Computed values

[r2SCAN molecular dynamics] a-HfO2 with 6.7 OH per nm², modified by swapping OH for F at 1.7 per nm², recoil ejection of HfF from the surface, 17.91 eV kick of the HfF group as a whole away from the surface along its normal, attached through 5 Hf-O bonds, Hf 3.22 Å below the topmost atom, 1.19 nm² cell at 0 K, one trajectory, fragment = kicked atoms with any co-departing ligands, minus dropped ones (remark: may be off, as the trajectory didn't conserve energy well; a learned potential made the glass): magnetization inside the outgoing fragment's atomic spheres at 13.3 fs = 0.00 Bohr magnetons, magnetization inside the outgoing fragment's atomic spheres at 26.8 fs = 0.00 Bohr magnetons, magnetization inside the outgoing fragment's atomic spheres at 41.8 fs = 0.00 Bohr magnetons, magnetization inside the outgoing fragment's atomic spheres at 58.3 fs = 0.00 Bohr magnetons, magnetization inside the outgoing fragment's atomic spheres at 77.8 fs = 0.00 Bohr magnetons, magnetization inside the outgoing fragment's atomic spheres at 101.8 fs = 0.00 Bohr magnetons
[DD-r2SCAN] cubic gallium antimonide, Ni at the Ga position, total spin moment of 2 μB in the -1 charge state and 1 μB in the -2 charge state (remark: such values missed their lab check): vertical photoionization energy for electron emission from charge state -2 = 0.12 eV, vertical transition energy for radiative hole capture, initial charge state -2 = 0.58 eV
[HSE] beta-gallia, Nb at the Ga position, Ga site surrounded by 6 O atoms averaging 2.00 Å away, m_tot(q = +2) = 0 μB, m_tot(q = +1) = 1 μB (remark: the host also self-traps holes; such values missed their lab check): free-to-bound emission linewidth at 0 K (hole capture in charge state +1) = 0.55 eV
[r²SCAN] alpha-aluminium oxide, C at the Al position next to Ga at the Al position, charge +2, C1 symmetry, atom: the defect's C, with 3 O as neighbours (remark: a nearby empty level may soften the modes too much): largest eigenvalue of the on-site force-constant matrix (all other atoms held fixed) = 68.4 eV/Å², middle eigenvalue of the on-site force-constant matrix with all other atoms held fixed = 65.3 eV/Å², smallest eigenvalue of the on-site force-constant matrix with all other atoms held fixed = 23.2 eV/Å²
[HISS] a-ZrO2/a-SiO2 interface with a nearby oxygen vacancy, within a-SiO2, 4.1 Å beyond interface 2, first shell of 2 Si (remark: one site in one model; a metastable level in HSE06; the same calculation in HSE06 missed its lab check): +1/0 CTL referenced to the VBM of amorphous ZrO2 = 1.81 eV
[r2SCAN+rVV10] Pca2₁ HfO2 with 6.25% Y on cation sites, compensated by vacancies on 1.56% of O sites, biaxially strained (+1%) (001) film, single Hf30Y2O63 SQS, coherent polarization reversal by exchange of the polar and nonpolar spacer layers (remark: not checked against measurements): switching barrier Eb = 37.7 meV per formula unit, energy of the polarization-reversed state with respect to the starting state, for a fixed dopant arrangement = 13.5 meV per formula unit, c-axis spontaneous polarization, half the polarization change on switching = 45.9 μC/cm²
[ωB97M-V//r2SCAN+rVV10] H-covered GaN(0001), neutral Sb atom on N's site, H on three top atoms in four, 1.05 nm² cell (remark: r2SCAN+rVV10 missed its lab check; includes a rearrangement of the surface; other bonds change too): segregation energy, 6th atomic layer → 2nd atomic layer (negative = favourable) = -5.06 eV
[HSE] wurtzite gallium(III) nitride (P6_3mc), Li at the Ga position next to Mn at the Ga position, charge +1, spin 1/2, about Cs symmetry, nucleus: Ga with 4 N at 1.92 to 2.03 Å, 3.2 Å from the atom with the most spin, mean of 2 alike (remark: the ground state is unsure; may not be the lowest state of this charge; may be spin-contaminated; the isotropic part lacks core polarization): ⁶⁹Ga isotropic hyperfine coupling = 52.7 MHz, dipolar hyperfine coupling T(⁶⁹Ga) (A∥ = A_iso + 2T) = 3.77 MHz
[RPBE//rev-vdW-DF2] (CH3)3CNH2* dissociating to CH3C(CH2)(CH3)NH2* + H* on Rh(111) at 2.5 Me-amd/nm², 1.57 nm² cell, Me-amd: N,N'-dimethylacetamidinate (remark: the reactant is unbound in this method, so this means little): forward barrier Ea,fwd, referenced to the adsorbed reactant = 0.96 eV
[r²SCAN] one additional S atom incorporated in an amorphous Ti37Al27C36 matrix, averaged over supercells, no ZPE correction (remark: not checked against measurements; a site's energy may be too low, if the glass itself settled; a cell of the glass isn't fully settled; the settled glass's own saddles weren't calculated, which makes the barrier unsure; a most stable site has a host atom moved to another place, and a lower one may have been missed; the glass itself settled at a site, which makes this unsure; for H in metallic glasses such barriers are mostly above the measured ones; a learned potential made the glass): activation energy for diffusion Qd = 2.24 eV
[B3LYP-D4/C-PCM] first intermediate in the aqueous cleavage of the Hf-O bond of Hf(OSiH3)2(OH)-OSiH3 (a cluster model of a silicate of Hf) by H2O2 (keeping its O-O bond), 3 further explicit waters, etchant at 1 mol/L, a path on which the metal first binds the new group; at this point: with the bond whole and a new group other than water on the metal: length of the Hf–O bond to the leaving group = 2.028 Å
[rev-vdW-DF2] otherwise H-covered Si(001)-2×1, band of the Si-Si stretch of SiH3 bonded to Si (mixed with the motion of the slab's own bonds; one mode per cell) at the reacting site after the step Si2H6(g) → SiH3* + SiH3* (at the two atoms of one dimer (bare Si and bare C)), 2.4 nm² cell (remark: the product may have lower forms): average length of the stretching bonds = 2.353 Å
[rev-vdW-DF2] Si3H8 adsorbed on Si-terminated CoSi2(111) precovered with 2.7 Me-amd per nm², 1.49 nm² cell, Me-amd: N,N'-dimethylacetamidinate (remark: this method missed its lab check on clean surfaces; the layer has a lower arrangement that the search missed; the clean surface's cell may differ in width): shift in adsorption energy vs. the clean surface (positive if weaker) = 0.02 eV
[PBEsol ΔSCF on r2SCAN+rVV10 geometries] clean NiSi(010) slab (Miller indices referred to the Pnma cell with b shortest), C atom (bonded to H, 2 C and Co, and to Ni of the surface) of intact adsorbed CoCp2, adsorbate coverage of 0.89 per nm² (remark: its lab check passed, but had no case like this; the thin slab distorts; the surface is metastable, as it has a lower form; partly dissociated, with a bond stretched by over 18%; a bond of the surface opens): C 1s core-level binding energy relative to EF (calibrated against one experimental peak) = 284.75 eV
[DFT-LDA] Pca2₁ ZrO2 with 6.25% Lu on cation sites, compensated by vacancies on 1.56% of O sites, polar-phase (001) in-plane lattice, ε∥ = 0%, this phase in its lowest-energy epitaxial orientation, single quasirandom Zr30Lu2O63 supercell (remark: not checked against measurements): theoretical Eg (counting any defect levels) = 3.30 eV
[HISS] wurtzite zinc(II) oxide, N at the O position next to a vacant Zn site, total spin moment of 2 μB in the -1 charge state and 1 μB in the -2 charge state (remark: one charge is never the lowest (negative U)): mass-weighted structural difference ΔQ = (Σ mi ΔR_i²)^½ between charge states -1 and -2 = 2.89 amu^½ Å, maximum ionic displacement between the -1 and -2 charge states = 0.25 Å
[r2SCAN+rVV10] a shorted capacitor of polar (Pca21) Hf0.5Zr0.5O2 (001) between RuAl(110) electrodes, 8 cation planes thick, ordered alloy, CsCl-type RuAl strained to fit the film, abrupt single-domain model, polarization counted from cubic fluorite, with 1/2 O added for each outermost cation at its top interface, polarized away from the top interface, at the interface that the polarization points away from (remark: not checked against measurements): interfacial separation (outermost film cations to first electrode plane) = 2.84 Å, buckling of the first electrode layer = 0.69 Å, Bader charge per unit area of the electrode half nearer the interface = 8.68 e/nm², average Bader charge of the film's outermost O atoms = -1.39 e, Δz_max of the film's O beyond its outermost cations = 1.75 Å
[LC-ωPBE-D3(BJ)/SMD//B3LYP-D4] aqueous cleavage of the Si-Si bond of SiF2-Si on an edge of a ten-atom cage cut from silicon and capped with H, as on a (100) face (a cluster model of silicon) by acid hydrolysis with H3O⁺, associative pathway, 3 additional explicit waters, etchant concentration 1 mol/L (remark: this method missed its lab check; in ωB97M-V/SMD it lies below a neighboring minimum, so is no barrier from that side; probably too high, as the hydronium must stay beside the bond): free energy of the hydrogen-transfer transition state TS2 with respect to the isolated reactants at 25 °C = 75.8 kJ mol⁻¹, free energy of the H-transfer transition state TS4 relative to the isolated reactants at 25 °C = 131.3 kJ mol⁻¹
[ωB97M-V/C-PCM//B3LYP-D4] the aqueous cleavage of the Si-N bond of Si(OH)3-NHSiF3 (a cluster model of silicon nitride) by OH⁻, 3 further explicit waters, etchant at 1 mol/L, associative path (remark: this method missed its lab check): free energy of the pre-reaction complex with respect to the isolated reactants at 25 °C = -26.9 kJ mol⁻¹, Gibbs free energy of the first transition state (Si-O bond formation and H transfer) relative to the separated reactants at 25 °C = 28.6 kJ mol⁻¹, ΔG of the adduct intermediate with respect to the separate reactants at 25 °C = -3.7 kJ mol⁻¹, Gibbs free energy of the product complex relative to the separated reactants at 25 °C = -43.3 kJ mol⁻¹
[r2SCAN on PBEsol geometries] cubic IrAl (Pm-3m), randomly distributed F_Ir substitutional defects, 24% of Ir sites, equivalent to 11.8 per 100 total lattice sites (remark: the lattice partly rebuilt itself on relaxing; not fully relaxed): rough proportion of the projected density of states (PDOS) at the Fermi energy due to iridium = 87 %, rough proportion of the projected density of states (PDOS) at the Fermi energy due to aluminum = 10 %, rough proportion of the projected density of states (PDOS) at the Fermi energy due to fluorine = 3 %
[r2SCAN with HSE06 band edges] cubic ordered Ga0.75Al0.25P (P-43m), Cd at the Ga position, ordered alloy (remark: may be too deep; only probably shallow; this method missed its lab check): trap level Et − Ev (0/-1) = 0.18 eV, trap depth Ec − Et (0/-1) = 2.11 eV
[HSE06 ΔSCF] (001)Si/SiO2 structure (model no. 3), Si atom (bonded to 2 O at 1.64 Å, 1 N at 1.68 Å and 1 Si at 2.29 Å; bonded to the added N; 0.6 Å into the Si from the interface) at a regular Si-Si bond with added NH (charge 0; 1.2 Å into the Si from the interface) in a stack (remark: atoms' shifts narrowly missed their lab check; one small model of the interface; the frozen core made Si's shifts 12% too large in test molecules): Si 2p core-level shift (CLS) referenced to the same atom in the defect-free cell = 0.31 eV
[r²SCAN] Sr on Al's site in a stack of amorphous Al2O3 between Mo(110) electrodes with 6.2 more O per nm², 2.4 Å from the electrode's outer plane at interface 1, at a site bonded to 5 O, 8.9×10¹³ per cm² (remark: one site in one model): defect-to-electrode electron transfer (Bader charge analysis) = -0.38, nearest-neighbour distance of the Sr atom (Sr–O) = 2.230 Å, Bader partial charge of Sr = 1.52 e
[r²SCAN] bcc tantalum metal, vacancy-mediated Nb diffusion on the Ta sublattice, path: the lowest for long-range travel (remark: a rival form or path lies close; the same calculation in PBEsol missed its lab check): lowest eigenvalue of the saddle-point elastic dipole tensor relative to the orientation-averaged ground state (positive for lattice expansion) = -3.0 eV, intermediate principal value of the saddle-point elastic dipole tensor relative to the orientation-averaged ground state (positive = expansive) = 1.9 eV, largest principal value of the saddle-point elastic dipole tensor relative to the orientationally averaged ground-state dipole tensor (positive for lattice expansion) = 2.8 eV
[r²SCAN] tungstenite (tungsten disulphide) (P6_3/mmc), Ta at the W position next to interstitial H, 2H, measured lattice constants, charge state 0, point group C2v: mean separation of the defect's hydrogen atom from 2 neighbouring tungsten atoms = 1.832 Å, total spin magnetic moment = 0 Bohr magnetons
[transition-state theory on r2SCAN+rVV10 with PBEsol's prefactor] Mg_1 on Pd(111) (remark: this method missed its lab check on barriers; the slab's magnetism may be an artefact; only a scale, as the barrier is under 3 kT): hop frequency per pathway in the easiest direction at 100 °C = 1.8e+11 s⁻¹, hop frequency per pathway in the easiest direction at 250 °C = 4e+11 s⁻¹, hop frequency per pathway in the easiest direction at 400 °C = 6.3e+11 s⁻¹
[ωB97M-V/SMD//B3LYP-D4] first intermediate on the reaction path for Ta–O cleavage by HF2⁻(aq) in Ta2O5 modeled as the TaO(OH)2-OTaO(OH)2 cluster, 6 further explicit waters, etchant at 1 mol/L, a path on which the metal first binds the new group; at this point: with the bond whole and a new group other than water on the metal: Wiberg bond order between the central Ta and the leaving O = 0.85, IAO net charge q(Ta) of the central atom = 2.01 e, IAO atomic charge on the departing O atom = -0.81 e, Wiberg bond index of the newly formed Ta–F bond = 0.52
[r²SCAN] amorphous In-Ga-Zn-O (In:Ga:Zn = 1:3:2), Zn atom (bonded to 4 O; 3.16 Å from the defect) at interstitial H (charge +1; as a hydroxyl; nearest metals Ga at 2.3 Å, Zn at 2.4 Å, Zn at 2.5 Å, Zn at 2.7 Å and Ga at 2.9 Å) (remark: not checked against measurements; a learned potential made the glass; includes a lasting rearrangement of the glass; without the cell's charged background, about 0.2 eV higher per unit of positive charge; with the core hole its sign may differ): initial-state ΔBE(Zn 1s) vs. the Zn mean in the defect-free film = 0.21 eV, Zn 1s binding energy shift in the initial-state approximation, relative to the same atom without the defect = 0.21 eV
[PBE0-D4//rev-vdW-DF2] solid W(C9H14N2)(CO)5 (C9H14N2 has SMILES C=CCN1[C-]=[N+](CC=C)CC1), molecular crystal, space group P21/c, Z = 4 in the primitive cell (remark: the same calculation in rev-vdW-DF2 missed its lab check on differences between like compounds; melting and decomposition are ignored; this method overstates metal-organics' vapor pressures, on average over tenfold): log10 vapour pressure (Pa) at 25 °C = -1.6, log10 vapour pressure (Pa) at 75 °C = 1.4, log10 vapour pressure (Pa) at 125 °C = 3.5, log10 vapour pressure (Pa) at 175 °C = 5.2, T_sub(P_vap = 1 Torr) = 364 K
[r2SCAN+rVV10] short-circuited Mo(110)/wurtzite Al0.67Sc0.33N(0001)/Mo(110) capacitor, 8 cation planes thick, ordered alloy with zigzag chains of the rarer cation, bcc Mo strained to fit the film, single domain, with 1/3 O added for each outermost cation at its top interface, polarized toward the top interface (remark: not checked against measurements; an interface reacted; includes any change in the interface's reconstruction): uncorrected oxygen incorporation energy at the stoichiometric interface with respect to O2 at 0 K = -4.62 eV per O added
[LC-ωPBE-D3(BJ)/SMD//B3LYP-D4] aqueous H3PO4 attack on the Sn-O bond joining Sn(OH)3 and OIn(OH)2(H2O) in a cluster model of an In/Ga/Zn/Sn oxide like IGZO or ITO, 3 additional explicit water molecules, 1 M etchant, pathway in which the metal first binds the incoming group (remark: this method missed its lab check; includes the metal's uptake of water; the metal may hold too few waters; forms with a further bridge, which can be much lower, were left out): Gibbs free energy of the first transition state (Sn-O bond formation) relative to the separated reactants at 25 °C = -82.3 kJ mol⁻¹, Gibbs free energy of the first intermediate (bond intact, new non-water ligand on the metal) relative to the separated reactants at 25 °C = -139.8 kJ mol⁻¹, G(INT2) − G(separated reactants) at 25 °C (bond intact, new non-aqua ligand on the metal) = -102.2 kJ mol⁻¹, free energy of the third transition state (Sn-O bond breaking) with respect to the isolated reactants at 25 °C = -87.6 kJ mol⁻¹
[rev-vdW-DF2] SiH3N(CH3)2 adsorbed on Si-terminated tetragonal WSi2(112) precovered with 18.5 W per nm², 1.24 nm² cell (remark: a pose with a barely broken bond is lower; an adsorbed state may be short-lived; it may split as it lands; the layer is metastable): net QTAIM charge on the adsorbate = -0.73 e, change in work function due to adsorption = -0.53 eV, wavenumber of the stiffest harmonic adsorbate mode = 3007 cm⁻¹